orthorhombic Fe2PtCu (space group Pmmn, #59) by r²SCAN => plasma frequency 5.29 eV, rms Fermi velocity 5.31 ×10⁵ m/s, resistivity times mean free path 11.9 ×10⁻¹⁶ Ω m², lowest plasma frequency 5.08 eV, highest plasma frequency 5.57 eV, resistivity times mean free path along best axis 11.5 ×10⁻¹⁶ Ω m²
tetragonal CaPd8Cu4 (space group I4/mmm, #139) by r²SCAN => plasma frequency 3.68 eV, rms Fermi velocity 3.45 ×10⁵ m/s, resistivity times mean free path 14.8 ×10⁻¹⁶ Ω m², lowest plasma frequency 3.64 eV, highest plasma frequency 3.76 eV, resistivity times mean free path along best axis 13.4 ×10⁻¹⁶ Ω m²